Calculated properties

Within PBE, Hf incorporated on the Nb sublattice (site 3 of 3) in tantalum niobium nitride TaNb5N6 (Pmm2) (dopant: Hf, 10%) (remark: doubtful) is found to have a net spin magnetization integrated over the cell of 0.166 μ_B and a maximum local spin moment of 0.030 μ_B. The neutral F interstitial in lithium copper aluminum oxide LiCuAl10O16 (P2/m) (cell size N_atoms = 28) was studied in PBE+D4 (remark: doubtful: the run may have ended in a false, metastable or unconverged electronic or spin state), where its net spin magnetization integrated over the cell equals 0.000 μ_B and its maximum local spin moment equals 0.000 μ_B. A neutral I vacancy (site 1 of 3) in sodium aluminum iodide (Pnma) (cell size N_atoms = 24) was studied in PW91, where its net spin magnetization integrated over the cell equals 1 μ_B and its maximum local spin moment equals 0.208 μ_B. A neutral Mg vacancy in LiNbO3-type magnesium metasilicate (cell size N_atoms = 40) was studied in r2SCAN+D3(BJ)-ATM, where its net spin magnetization integrated over the cell equals 2 μ_B and its maximum local spin moment equals 0.262 μ_B. Within PBEsol, a neutral N self-interstitial in Mg3 N8 Si4 Zn1 (P1) (cell size N_atoms = 32) is found to have a net spin magnetization integrated over the cell of 1 μ_B and a maximum local spin moment of 0.180 μ_B. Within r2SCAN+rVV10, V substituting for Ti in ZrTiO4 (C2/m) (1 in 6) is found to have a net spin magnetization integrated over the cell of 1 μ_B and a maximum local spin moment of 0.707 μ_B. A neutral N vacancy (site 5 of 8) in GeSi5N8 (Pm) (28-atom cell) was studied in TPSS (remark: doubtful), where its net spin magnetization integrated over the cell equals 0.500 μ_B and its maximum local spin moment equals 0.077 μ_B. Within PBEsol, a neutral P vacancy (site 4 of 4) in Al6P4AsSb (Cm) (36-atom cell) (remark: doubtful) is found to have a net spin magnetization integrated over the cell of 0.332 μ_B and a maximum local spin moment of 0.025 μ_B. Within r2SCAN, a neutral As vacancy in Mg3PAs (Pmm2) (30-atom cell) (remark: doubtful: the moment doesn't fit the electron count, so bands are partly filled on this k-mesh) is found to have a net spin magnetization integrated over the cell of 0.632 μ_B and a maximum local spin moment of 0.023 μ_B. Within PBEsol, a neutral Nb vacancy in Li1 Na1 Nb1 O6 Ta1 (R3) (cell size N_atoms = 40) is found to have a net spin magnetization integrated over the cell of 5 μ_B and a maximum local spin moment of 0.715 μ_B. Ta incorporated on the Hf sublattice in ordered Hf0.5Zr0.5O2 (P-4m2) (substitution level 1/4) was studied in PBE (remark: doubtful: the moment doesn't fit the electron count, so bands are partly filled on this k-mesh), where its net spin magnetization integrated over the cell equals 0.825 μ_B and its maximum local spin moment equals 0.282 μ_B. Within PBEsol, Mg incorporated on the Si sublattice (site 5 of 9) in ordered Ge0.1Si0.9 (R3m) (substitution level 1/36) (remark: doubtful) is found to have a net spin magnetization integrated over the cell of 0.136 μ_B and a maximum local spin moment of 0.014 μ_B.